Simulation summary

formula; space group; system; theory; calculated lowest direct band-gap energy E_dir [eV]
CsCuS (cesium copper sulfide); Cmcm; -; r²SCAN+D3(BJ); 1.811
KAlO2 (potassium aluminum oxide); P63/mmc; -; HISS; 7.447
PbMoSe4 (lead molybdenum selenide); I41/a; -; evGW@r²SCAN; 1.012
SiGe; P21; under uniaxial strain of -1% in the [100] direction; hybrid DFT (HSE06); 1.476